Relaxed structures from a DFT study of Al(CH3CH(CH2)CH3)(CH3) adsorbed on Al-terminated D023-ZrAl3(110)

They can include metastable forms and reference structures, such as a clean host or a free molecule. Learned potentials proposed many of the starting structures, and made any amorphous part.

A slab (Al67C5H12Zr18), relaxed in rev-vdW-DF2 with the first 48 atoms held:
102
Lattice="12.1265 0 0 -0.2084 12.1247 0 0 0 27.5" pbc="T T F"
Al 6.063 0 6
Al 0.993 1.01 6
Al 8.05 2.021 6
Al 2.979 3.031 6
Al 10.036 4.042 6
Al 4.966 5.052 6
Al -0.104 6.062 6
Al 6.952 7.073 6
Al 1.882 8.083 6
Al 8.938 9.094 6
Al 3.869 10.104 6
Al 10.925 11.114 6
Al 3.529 0.505 7.417
Zr 10.662 1.439 7.417
Zr 5.437 2.602 7.417
Al 0.444 3.537 7.417
Al 7.502 4.546 7.417
Zr 2.508 5.481 7.417
Zr 9.41 6.644 7.417
Al 4.416 7.579 7.417
Al 11.474 8.588 7.417
Zr 6.481 9.523 7.417
Zr 1.256 10.685 7.417
Al 8.389 11.62 7.417
Al 6.063 0 8.834
Al 0.993 1.01 8.834
Al 8.05 2.021 8.834
Al 2.979 3.031 8.834
Al 10.036 4.042 8.834
Al 4.966 5.052 8.834
Al -0.104 6.062 8.834
Al 6.952 7.073 8.834
Al 1.882 8.083 8.834
Al 8.938 9.094 8.834
Al 3.869 10.104 8.834
Al 10.925 11.114 8.834
Zr 3.451 0.581 10.25
Al 10.584 1.516 10.25
Al 5.515 2.525 10.25
Zr 0.522 3.46 10.25
Zr 7.423 4.623 10.25
Al 2.43 5.558 10.25
Al 9.488 6.567 10.25
Zr 4.495 7.502 10.25
Zr 11.396 8.665 10.25
Al 6.403 9.599 10.25
Al 1.334 10.608 10.25
Zr 8.467 11.543 10.25
Al 6.059 0.001 11.583
Al 8.051 2.021 11.574
Al 10.028 4.038 11.629
Al -0.103 6.059 11.567
Al 1.886 8.085 11.585
Al 3.866 10.102 11.586
Al 1.013 1.038 11.745
Al 2.967 3.019 11.721
Al 4.981 5.065 11.726
Al 6.943 7.054 11.725
Al 8.952 9.103 11.717
Al 10.917 11.102 11.707
Zr 10.632 1.448 13.043
Zr 2.507 5.492 13.05
Zr 5.437 2.593 13.061
Zr 9.429 6.638 13.052
Zr 6.469 9.524 13.05
Zr 1.252 10.691 13.065
Al 0.466 3.521 13.325
Al 3.458 0.576 13.408
Al 7.477 4.585 13.442
Al 4.487 7.512 13.424
Al 11.418 8.649 13.381
Al 8.45 11.53 13.371
Al 8.009 1.979 14.203
Al -0.078 6.112 14.2
Al 1.893 8.096 14.236
Al 3.865 10.106 14.241
Al 5.844 12.113 14.234
Al 10.07 4.115 14.423
Al 8.949 9.091 14.544
Al 10.937 11.083 14.522
Al 0.978 1.03 14.597
Al 2.931 3.021 14.56
Al 4.981 5.057 14.554
Al 6.957 7.055 14.551
Al 10.474 1.883 15.808
H 10.101 5.001 16.504
C 10.303 3.921 16.619
H 8.319 11.841 16.593
H 7.672 2.02 17.127
H 11.291 3.882 17.114
H 9.535 3.578 17.331
H 10.944 0.009 17.45
C 10.182 0.813 17.465
C 8.781 0.174 17.573
H 6.708 0.772 17.935
C 7.712 1.222 17.89
H 10.391 1.406 18.375
H 9.28 10.392 18.366
C 8.545 11.174 18.612
H 7.551 10.702 18.666
H 7.914 1.701 18.863
H 8.792 11.565 19.613

A slab (Al67C5H12Zr18), relaxed in rev-vdW-DF2 with the first 48 atoms held:
102
Lattice="12.1265 0 0 -0.2084 12.1247 0 0 0 27.5" pbc="T T F"
Al 6.063 0 6
Al 0.993 1.01 6
Al 8.05 2.021 6
Al 2.979 3.031 6
Al 10.036 4.042 6
Al 4.966 5.052 6
Al -0.104 6.062 6
Al 6.952 7.073 6
Al 1.882 8.083 6
Al 8.938 9.094 6
Al 3.869 10.104 6
Al 10.925 11.114 6
Al 3.529 0.505 7.417
Zr 10.662 1.439 7.417
Zr 5.437 2.602 7.417
Al 0.444 3.537 7.417
Al 7.502 4.546 7.417
Zr 2.508 5.481 7.417
Zr 9.41 6.644 7.417
Al 4.416 7.579 7.417
Al 11.474 8.588 7.417
Zr 6.481 9.523 7.417
Zr 1.256 10.685 7.417
Al 8.389 11.62 7.417
Al 6.063 0 8.834
Al 0.993 1.01 8.834
Al 8.05 2.021 8.834
Al 2.979 3.031 8.834
Al 10.036 4.042 8.834
Al 4.966 5.052 8.834
Al -0.104 6.062 8.834
Al 6.952 7.073 8.834
Al 1.882 8.083 8.834
Al 8.938 9.094 8.834
Al 3.869 10.104 8.834
Al 10.925 11.114 8.834
Zr 3.451 0.581 10.25
Al 10.584 1.516 10.25
Al 5.515 2.525 10.25
Zr 0.522 3.46 10.25
Zr 7.423 4.623 10.25
Al 2.43 5.558 10.25
Al 9.488 6.567 10.25
Zr 4.495 7.502 10.25
Zr 11.396 8.665 10.25
Al 6.403 9.599 10.25
Al 1.334 10.608 10.25
Zr 8.467 11.543 10.25
Al 6.073 0.008 11.589
Al 8.043 2.012 11.575
Al 10.03 4.047 11.578
Al -0.102 6.066 11.591
Al 1.882 8.082 11.586
Al 3.877 10.107 11.585
Al 0.988 1.002 11.674
Al 2.958 3.016 11.74
Al 4.983 5.073 11.74
Al 6.941 7.067 11.717
Al 8.953 9.106 11.725
Al 10.906 11.091 11.723
Zr 10.647 1.452 13.046
Zr 1.269 10.664 13.046
Zr 5.454 2.596 13.061
Zr 2.513 5.49 13.056
Zr 9.425 6.639 13.052
Zr 6.477 9.536 13.057
Al 7.451 4.633 13.337
Al 3.422 0.608 13.389
Al 0.538 3.458 13.392
Al 4.469 7.555 13.355
Al 11.417 8.643 13.406
Al 8.446 11.561 13.417
Al 8.109 2.022 14.208
Al 10.056 4.056 14.229
Al -0.089 6.051 14.245
Al 1.884 8.07 14.242
Al 3.864 10.111 14.24
Al 5.829 12.091 14.232
Al 0.941 0.962 14.455
Al 6.933 7.061 14.544
Al 10.91 11.091 14.548
Al 4.938 5.15 14.563
Al 8.956 9.102 14.551
Al 2.966 3.132 14.805
Al 5.747 2.659 15.735
H 8.033 4.313 16.725
C 2.672 2.857 16.788
H 1.602 3.028 16.998
H 2.926 1.85 17.155
H 8.255 1.848 17.21
H 3.233 3.594 17.386
C 6.21 2.428 17.645
C 8.244 3.929 17.739
H 5.814 1.436 17.936
C 7.722 2.503 17.932
H 9.333 3.985 17.896
H 5.672 3.164 18.269
H 7.763 4.615 18.456
C 8.052 1.991 19.337
H 7.721 0.95 19.468
H 9.135 2.031 19.532
H 7.546 2.605 20.099

A slab (Al67C5H12Zr18), relaxed in rev-vdW-DF2 with the first 48 atoms held:
102
Lattice="12.1265 0 0 -0.2084 12.1247 0 0 0 27.5" pbc="T T F"
Al 6.063 0 6
Al 0.993 1.01 6
Al 8.05 2.021 6
Al 2.979 3.031 6
Al 10.036 4.042 6
Al 4.966 5.052 6
Al -0.104 6.062 6
Al 6.952 7.073 6
Al 1.882 8.083 6
Al 8.938 9.094 6
Al 3.869 10.104 6
Al 10.925 11.114 6
Al 3.529 0.505 7.417
Zr 10.662 1.439 7.417
Zr 5.437 2.602 7.417
Al 0.444 3.537 7.417
Al 7.502 4.546 7.417
Zr 2.508 5.481 7.417
Zr 9.41 6.644 7.417
Al 4.416 7.579 7.417
Al 11.474 8.588 7.417
Zr 6.481 9.523 7.417
Zr 1.256 10.685 7.417
Al 8.389 11.62 7.417
Al 6.063 0 8.834
Al 0.993 1.01 8.834
Al 8.05 2.021 8.834
Al 2.979 3.031 8.834
Al 10.036 4.042 8.834
Al 4.966 5.052 8.834
Al -0.104 6.062 8.834
Al 6.952 7.073 8.834
Al 1.882 8.083 8.834
Al 8.938 9.094 8.834
Al 3.869 10.104 8.834
Al 10.925 11.114 8.834
Zr 3.451 0.581 10.25
Al 10.584 1.516 10.25
Al 5.515 2.525 10.25
Zr 0.522 3.46 10.25
Zr 7.423 4.623 10.25
Al 2.43 5.558 10.25
Al 9.488 6.567 10.25
Zr 4.495 7.502 10.25
Zr 11.396 8.665 10.25
Al 6.403 9.599 10.25
Al 1.334 10.608 10.25
Zr 8.467 11.543 10.25
Al 6.063 -0.001 11.587
Al 8.054 2.021 11.583
Al 10.04 4.046 11.585
Al 12.018 6.054 11.578
Al 1.874 8.083 11.581
Al 3.867 10.106 11.587
Al 1.006 1.026 11.726
Al 2.966 3.018 11.723
Al 4.979 5.067 11.72
Al 6.944 7.065 11.709
Al 8.959 9.113 11.743
Al 10.914 11.105 11.718
Zr 5.445 2.592 13.05
Zr 10.653 1.447 13.06
Zr 2.5 5.492 13.057
Zr 9.431 6.63 13.062
Zr 6.474 9.523 13.061
Zr 1.265 10.683 13.05
Al 11.429 8.651 13.331
Al 3.464 0.57 13.419
Al 0.5 3.483 13.429
Al 7.429 4.613 13.392
Al 4.468 7.524 13.406
Al 8.454 11.557 13.405
Al 8.044 2.014 14.232
Al 10.017 4.025 14.231
Al -0.071 6.086 14.229
Al 1.895 8.094 14.23
Al 3.87 10.11 14.242
Al 5.855 12.123 14.242
Al 4.973 5.056 14.54
Al 6.932 7.091 14.531
Al 1 1.019 14.554
Al 2.972 3.022 14.551
Al 8.936 9.106 14.581
Al 10.913 11.086 14.551
Al 9.801 6.733 16.029
H 7.951 4.148 16.359
H -0.068 8.061 16.628
H 7.417 6.508 17.081
C 11.41 7.3 17.09
H 10.331 4.026 17.157
C 8.399 6.035 17.297
C 8.199 4.514 17.379
H -0.079 6.452 17.393
C 9.481 3.812 17.832
H 9.359 2.718 17.863
H 6.092 4.611 17.945
H 11.004 7.733 18.022
H 6.859 3.042 18.296
C 7.024 4.132 18.285
H 8.68 6.417 18.3
H 9.775 4.152 18.839
H 7.211 4.458 19.321

A slab (Al67C5H12Zr18), relaxed in rev-vdW-DF2 with the first 48 atoms held:
102
Lattice="12.1265 0 0 -0.2084 12.1247 0 0 0 27.5" pbc="T T F"
Al 6.063 0 6
Al 0.993 1.01 6
Al 8.05 2.021 6
Al 2.979 3.031 6
Al 10.036 4.042 6
Al 4.966 5.052 6
Al -0.104 6.062 6
Al 6.952 7.073 6
Al 1.882 8.083 6
Al 8.938 9.094 6
Al 3.869 10.104 6
Al 10.925 11.114 6
Al 3.529 0.505 7.417
Zr 10.662 1.439 7.417
Zr 5.437 2.602 7.417
Al 0.444 3.537 7.417
Al 7.502 4.546 7.417
Zr 2.508 5.481 7.417
Zr 9.41 6.644 7.417
Al 4.416 7.579 7.417
Al 11.474 8.588 7.417
Zr 6.481 9.523 7.417
Zr 1.256 10.685 7.417
Al 8.389 11.62 7.417
Al 6.063 0 8.834
Al 0.993 1.01 8.834
Al 8.05 2.021 8.834
Al 2.979 3.031 8.834
Al 10.036 4.042 8.834
Al 4.966 5.052 8.834
Al -0.104 6.062 8.834
Al 6.952 7.073 8.834
Al 1.882 8.083 8.834
Al 8.938 9.094 8.834
Al 3.869 10.104 8.834
Al 10.925 11.114 8.834
Zr 3.451 0.581 10.25
Al 10.584 1.516 10.25
Al 5.515 2.525 10.25
Zr 0.522 3.46 10.25
Zr 7.423 4.623 10.25
Al 2.43 5.558 10.25
Al 9.488 6.567 10.25
Zr 4.495 7.502 10.25
Zr 11.396 8.665 10.25
Al 6.403 9.599 10.25
Al 1.334 10.608 10.25
Zr 8.467 11.543 10.25
Al 6.068 0.009 11.585
Al 8.056 2.032 11.579
Al 10.029 4.035 11.577
Al -0.098 6.056 11.582
Al 1.886 8.085 11.589
Al 3.868 10.103 11.586
Al 1.013 1.029 11.743
Al 2.975 3.019 11.716
Al 4.979 5.067 11.725
Al 6.929 7.055 11.724
Al 8.931 9.089 11.675
Al 10.91 11.092 11.742
Zr 9.424 6.631 13.047
Zr 6.46 9.535 13.046
Zr 10.655 1.458 13.057
Zr 5.454 2.599 13.055
Zr 2.504 5.494 13.055
Zr 1.267 10.688 13.053
Al 3.514 0.552 13.339
Al 0.535 3.483 13.344
Al 7.438 4.604 13.415
Al 4.474 7.521 13.406
Al 11.393 8.685 13.397
Al 8.499 11.517 13.398
Al 8.028 1.991 14.217
Al 10.026 4.109 14.209
Al -0.09 6.083 14.236
Al 1.87 8.099 14.243
Al 3.857 10.105 14.242
Al 5.866 12.122 14.238
Al 2.976 3.008 14.544
Al 6.929 7.058 14.549
Al 8.889 9.041 14.458
Al 1.124 0.965 14.57
Al 4.977 5.068 14.553
Al 11.025 11.123 14.812
Al 10.906 1.905 15.714
C 10.761 10.794 16.786
H 8.397 1.115 17.038
H 10.982 9.735 17
H 9.741 11.006 17.143
H 8.912 3.566 17.29
H 11.465 11.394 17.386
C 10.761 2.48 17.603
H 11.43 3.353 17.722
C 8.422 1.609 18.027
C 9.324 2.845 18.026
H 11.16 1.693 18.27
H 7.385 1.864 18.292
H 8.789 0.863 18.752
C 9.303 3.528 19.397
H 9.916 4.441 19.395
H 8.278 3.806 19.69
H 9.706 2.853 20.169

A slab (Al67C5H12Zr18), relaxed in rev-vdW-DF2 with the first 48 atoms held:
102
Lattice="12.1265 0 0 -0.2084 12.1247 0 0 0 27.5" pbc="T T F"
Al 6.063 0 6
Al 0.993 1.01 6
Al 8.05 2.021 6
Al 2.979 3.031 6
Al 10.036 4.042 6
Al 4.966 5.052 6
Al -0.104 6.062 6
Al 6.952 7.073 6
Al 1.882 8.083 6
Al 8.938 9.094 6
Al 3.869 10.104 6
Al 10.925 11.114 6
Al 3.529 0.505 7.417
Zr 10.662 1.439 7.417
Zr 5.437 2.602 7.417
Al 0.444 3.537 7.417
Al 7.502 4.546 7.417
Zr 2.508 5.481 7.417
Zr 9.41 6.644 7.417
Al 4.416 7.579 7.417
Al 11.474 8.588 7.417
Zr 6.481 9.523 7.417
Zr 1.256 10.685 7.417
Al 8.389 11.62 7.417
Al 6.063 0 8.834
Al 0.993 1.01 8.834
Al 8.05 2.021 8.834
Al 2.979 3.031 8.834
Al 10.036 4.042 8.834
Al 4.966 5.052 8.834
Al -0.104 6.062 8.834
Al 6.952 7.073 8.834
Al 1.882 8.083 8.834
Al 8.938 9.094 8.834
Al 3.869 10.104 8.834
Al 10.925 11.114 8.834
Zr 3.451 0.581 10.25
Al 10.584 1.516 10.25
Al 5.515 2.525 10.25
Zr 0.522 3.46 10.25
Zr 7.423 4.623 10.25
Al 2.43 5.558 10.25
Al 9.488 6.567 10.25
Zr 4.495 7.502 10.25
Zr 11.396 8.665 10.25
Al 6.403 9.599 10.25
Al 1.334 10.608 10.25
Zr 8.467 11.543 10.25
Al 6.064 0.001 11.586
Al 8.047 2.017 11.591
Al 10.041 4.036 11.58
Al -0.097 6.071 11.577
Al 1.872 8.075 11.591
Al 3.859 10.1 11.586
Al 1.004 1.015 11.715
Al 2.963 3.013 11.736
Al 4.988 5.068 11.742
Al 6.957 7.082 11.672
Al 8.957 9.117 11.723
Al 10.911 11.101 11.724
Zr 9.424 6.63 13.045
Zr 6.468 9.544 13.045
Zr 10.646 1.444 13.052
Zr 5.432 2.592 13.055
Zr 2.491 5.486 13.066
Zr 1.26 10.67 13.057
Al 0.493 3.449 13.338
Al 3.479 0.525 13.355
Al 7.406 4.624 13.385
Al 4.523 7.474 13.386
Al 11.419 8.646 13.416
Al 8.446 11.565 13.404
Al 6.061 0.013 14.243
Al 8.032 2.032 14.246
Al 10.014 4.025 14.232
Al 11.954 6.06 14.211
Al 1.911 8.113 14.237
Al 3.873 10.095 14.241
Al 1.013 1.017 14.535
Al 7.005 7.122 14.45
Al 8.953 9.118 14.547
Al 3.008 2.933 14.551
Al 10.906 11.105 14.55
Al 4.975 4.951 14.803
Al 2.127 5.386 15.74
H 0.107 3.44 16.777
C 5.34 5.232 16.77
H 6.413 5.054 16.954
H 5.099 6.243 17.136
H 4.785 4.503 17.383
H 2.523 2.877 17.56
H 11.262 4.612 17.707
C 1.723 5.586 17.679
H 0.993 6.415 17.744
C 12.029 3.825 17.794
H 2.648 5.958 18.158
H 11.6 2.994 18.375
C 1.184 4.359 18.437
C 2.235 3.256 18.558
H 1.85 2.4 19.133
H 3.148 3.62 19.054
H 0.929 4.687 19.464
